Task: estimate the PBEsol ΔSCF on r²SCAN+rVV10 geometries result for a V atom (in Cl2OV; bonded to O and 2 Cl, and to 2 O of the surface) of the adsorbed product of the step O-H* + VOCl3 → O-VOCl2* + HCl on hydroxylated (1̄11) face of monoclinic-phase HfO₂ bearing 2.3 terminal and 2.3 bridging OH groups per square nanometer (adsorbed at an areal density of 0.76/nm²) (remark: its lab check passed, but had no case like this; its calibration, in a metal, may not carry over; the product may have lower forms; less sure, as electrons probably drifted into a level that the hole pulls down; less sure for a transition metal in a compound).
Answer: core-level V 2p3/2 binding energy (from the vacuum level of the adsorbate-free surface, calibrated to one measured line) 521.78 eV